Crystal & Space group & System & Method & Remark & Result \\
\hline
one Co atom on free-standing monolayer GaS with one S vacancy in the upper face & - & - & RPBE on r2SCAN+rVV10 geometries & not checked against measurements; a trap on the path costs more to leave; from below, a trap on the path costs more to leave; leaving the opening costs more & penetration barrier from above, relative to the landing site 1.28 eV; through-sheet diffusion barrier from below, starting at the landing site 0.43 eV \\
amorphous form of InGaZnO4 & - & O atom (bonded to 1 In, 1 Ga and 2 Zn; 3.53 Å from the defect) at interstitial H (charge +1; as a hydroxyl; nearest metals Ga at 2.5 Å, Zn at 2.6 Å, Zn at 2.7 Å, In at 2.7 Å and Zn at 3.1 Å) & LAK on r2SCAN geometries & such values missed their lab check; a learned potential made the glass & electric quadrupole coupling constant C_Q of the O-17 nucleus 3.11 MHz \\
Al2Lu & Fd-3m & 0.2 at.% Al-rich & RPBE + dilute-defect thermodynamics & the same calculation in r2SCAN missed its lab check on diffusion in compounds & effective diffusion activation energy at 300 °C, Al-site vacancy mechanism, E_f + Em 2.64 eV; effective diffusion activation energy at 300 °C, Lu-site vacancy mechanism, E_f + Em 1.52 eV; effective activation energy for diffusion via the Al antisite-vacancy pair at 300 °C (formation + migration) 2.00 eV; effective activation energy for diffusion via the Lu antisite-vacancy pair at 300 °C (formation + migration) 5.60 eV; total effective activation energy for diffusion by vacancy pairs (divacancies) at 300 °C, formation plus migration 3.16 eV; total effective activation energy Q for diffusion by Al_i at 300 °C, sum of interstitial formation and migration terms 3.39 eV \\
indium zinc oxide (amorphous, 1 In per 1 Zn) & - & O atom (bonded to 3 In and 1 Zn; 2.74 Å from the defect) at an O vacancy (charge 0; the missing O was bonded to 2 In and 1 Zn; nearest metals In at 1.7 Å, Zn at 1.7 Å, In at 1.8 Å, Zn at 3.4 Å and Zn at 3.5 Å) & HSE06 on r2SCAN geometries & such values missed their lab check; a learned potential made the glass & electric quadrupole coupling constant C_Q of the O-17 nucleus 4.69 MHz \\
regular O atom near the a-HfO2/a-InGa3Zn2O8 interface & - & 4.0 Å into the amorphous InGa3Zn2O8 from interface 2, total charge +1, reaction: O-H → H on another O, sought towards the channel's middle & HISS + transition-state theory with a kT/h prefactor & one path at one site in one model; the products have a lower arrangement; not checked against measurements & log10 of the ZPE-corrected reverse rate constant in s⁻¹ at 125 °C 10.9; log10 of the ZPE-corrected reverse rate constant in s⁻¹ at 400 °C 11.9 \\
O interstitial in amorphous In-Ga-O (In:Ga = 2:1) & - & site whose relaxed q = 0 state is a peroxy group, bonds in Å: first O to Ga 1.86 and In 2.17, second O to In 2.22 and 2.52 & HSE06 (relaxed in HSE06) & a learned potential made the glass; not checked against measurements, and a related check on crystals missed; one site in one model; includes a lasting rearrangement of the glass; a lower form of another sort isn't counted & (0/1-) level's depth below the conduction band minimum 0.34 eV; (1-/2-) level's depth below the conduction band minimum 1.62 eV; acceptor ionization energy (0/1-) 2.02 eV; (1-/2-) level relative to the valence band maximum 0.75 eV \\
the reaction Ru(CH2CHCHCH2)(PhEt)* → Ru(CH2CHCHCH)(PhEt)* + H* on Ru(0001) precovered with 3.8 NH per nm² & - & 1.59 nm² cell, PhEt: ethylbenzene & harmonic transition-state theory on RPBE//rev-vdW-DF2 & may be too fast, as any rise to the separated fragments isn't counted; the reactant is unbound in this method, so this means little & log10 kf(200 °C) in s⁻¹ 7.6; log10 kf(300 °C) in s⁻¹ 8.5; log10 kf(400 °C) in s⁻¹ 9.1 \\
hexagonal La2O3 & P-3m1 & aluminum atom occupying a lanthanum lattice site, charge -1, spin 1/2, about Cs symmetry, nucleus: La with 7 O at 2.34 to 2.88 Å, 3.74 Å from the atom with the most spin & DD-PBE0 on HSE06 geometries & hardly checked against measurements for such a metal; the cell is far too small for this state; the orbital term is left out, and may be large; the isotropic part lacks core polarization & A_iso(¹³⁹La) 31.0 MHz; b(¹³⁹La) (A∥ = a_iso + 2b) 5.58 MHz \\